Computed values

formula & symmetry & case & functional & remark & result \\
\hline
tantalum pentoxide (Ta$_{2}$O$_{5}$) & #25 & (001) biaxial strain, ε = +2% & PBEsol & - & strain-induced change in total energy 11.45 meV atom⁻¹; average in-plane stress (tensile positive) 7.607 GPa \\
CuInGeSe$_{4}$ & #82 & under biaxial strain of +2% in the (001) plane, other dimensions fixed & PBEsol & - & strain-induced change in total energy 4.081 meV atom⁻¹ \\
AlInO3 & R3c & -4.5% uniaxial strain along [11-20] & LDA & - & strain-induced change in total energy 19.73 meV atom⁻¹; axial stress under uniaxial loading (tensile positive) -13.82 GPa \\
Sr$_{2}$PtTeO$_{6}$ & #87 & (100) biaxial strain, ε = +0.75% & PBE & - & strain-induced change in total energy 0.897 meV atom⁻¹; average in-plane stress (tensile positive) 1.542 GPa \\
PbSnSeTe & #123 & under biaxial strain of -3% in the (001) plane, other dimensions fixed & vdW-DF2 & - & strain-induced change in total energy 21.61 meV atom⁻¹; average in-plane stress (tensile positive) -3.525 GPa \\
Nb$_{2}$Mo$_{2}$SSe$_{7}$ & #156 & under biaxial strain of +1% in the (0001) plane, other dimensions fixed & PBE+D3(BJ) & - & strain-induced change in total energy 2.403 meV atom⁻¹; average in-plane stress (tensile positive) 2.062 GPa \\
BP & P63/mmc & +0.5% uniaxial strain along [1-100] & GFN1-xTB (tight binding) & - & strain-induced change in total energy 0.435 meV atom⁻¹; axial stress under uniaxial loading (tensile positive) 1.781 GPa \\
Ni5CuAl6 & Cmmm & +2.4% shear strain between [001] and [100] & MACE-MPA-0 (machine-learned potential) & - & strain-induced change in total energy 2.436 meV atom⁻¹; tangential stress 2.681 GPa \\
SnTi$_{2}$O$_{6}$ & #5 & (001) biaxial strain, ε = +1.5% & PBEsol & - & strain-induced change in total energy 0.536 meV atom⁻¹; average in-plane stress (tensile positive) 0.307 GPa \\
SiSn & P63mc & -1% uniaxial strain along [1-100] & GFN1-xTB (tight binding) & - & strain-induced change in total energy 0.485 meV atom⁻¹; axial stress under uniaxial loading (tensile positive) -0.595 GPa \\
lithium hexafluoroarsenate (LiAsF$_{6}$) & #148 & strained +3.38% in shear between [11$\bar{2}$0] and [1$\bar{1}$00] & PBEsol & - & strain-induced change in total energy 0.743 meV atom⁻¹; tangential stress 0.595 GPa \\
ScNi$_{2}$ & #227 & (001) biaxial strain, ε = -0.5% & PET-OMAD-S (machine-learned potential) & - & strain-induced change in total energy 0.443 meV atom⁻¹; average in-plane stress (tensile positive) -1.090 GPa \\
Ga$_{2}$SeS & #187 & (0001) biaxial strain, ε = -1.5% & PET-OMat-S+D3(BJ) (machine-learned potential) & - & strain-induced change in total energy 4.348 meV atom⁻¹; average in-plane stress (tensile positive) -2.073 GPa \\
FeCo$_{7}$ & #123 & strained +3.38% in shear between [110] and [001] & EAM (force field) & - & strain-induced change in total energy 3.953 meV atom⁻¹; tangential stress 3.382 GPa \\
Al$_{2}$NP & #160 & (11$\bar{2}$0) biaxial strain, ε = +1% & PET-OMat-S+D3(BJ) (machine-learned potential) & - & strain-induced change in total energy 2.604 meV atom⁻¹; average in-plane stress (tensile positive) 2.702 GPa \\
WMoS$_{2}$Se$_{2}$ & #8 & +1.6% strain along [010], no Poisson relaxation & PBE+D3(BJ) & - & strain-induced change in total energy 2.925 meV atom⁻¹; axial stress under uniaxial loading (tensile positive) 3.253 GPa \\
wurtzite aluminum nitride & #186 & (0001) biaxial strain, ε = -0.5% & MACE-MPA-0 (machine-learned potential) & - & strain-induced change in total energy 0.720 meV atom⁻¹; average in-plane stress (tensile positive) -2.192 GPa \\
rutile GeO2 & P42/mnm & +1.5% uniaxial strain along [001], other dimensions held & rigid-ion Morse (force field) & - & strain-induced change in total energy 3.656 meV atom⁻¹; axial stress under uniaxial loading (tensile positive) 8.139 GPa \\
rhombohedral tungsten disulfide & - & under biaxial strain of +2% in the (10$\bar{1}$0) plane, other dimensions fixed & PBE+D3(BJ) & - & strain-induced change in total energy 6.873 meV atom⁻¹; average in-plane stress (tensile positive) 2.990 GPa \\
Al2S3 & Cc & -4.5% biaxial strain in the (001) plane & PBEsol & - & strain-induced change in total energy 24.18 meV atom⁻¹; average in-plane stress (tensile positive) -4.635 GPa \\
lithium oxide (Li$_{2}$O) & #225 & (001) biaxial strain, ε = +1.2% & PBEsol & - & strain-induced change in total energy 1.590 meV atom⁻¹; average in-plane stress (tensile positive) 2.608 GPa \\
TiPdSi$_{2}$ & #11 & (100) biaxial strain, ε = +1.2% & PET-OMAD-S (machine-learned potential) & - & strain-induced change in total energy 0.989 meV atom⁻¹; average in-plane stress (tensile positive) 0.764 GPa \\
LuOs$_{2}$Si$_{2}$ & #139 & (100) biaxial strain, ε = -3% & PET-OMat-S (machine-learned potential) & - & strain-induced change in total energy 33.25 meV atom⁻¹; average in-plane stress (tensile positive) -11.25 GPa \\
Ni2AlSb & P4mm & +3% biaxial strain in the (100) plane & PBE & doubtful & strain-induced change in total energy 5.973 meV atom⁻¹ \\